DFT results

When a gain peak (mostly the antisymmetric deformation of CH3 bonded to N) in the infrared difference spectrum (after less before, reacting groups only, field normal to the surface, 20 cm-1 line width) of the step Hf-O-H* + SiH(NMe2)3 → Hf-O-SiH(NMe2)2* + HNMe2 (earlier: HfCl4 binds at O-H and loses Cl as HCl, then H2O replaces the grafted group's Cl with OH, releasing HCl (three times)) on (101) surface of α-cristobalite SiO2 with 4.9 Q³ silanols/nm² (1.6 nm² supercell) is calculated with r2SCAN+rVV10 (remark: not checked against measurements; the product may have lower forms), the IR intensity gained per cell (single-line equivalent at equal height) is 11 km/mol.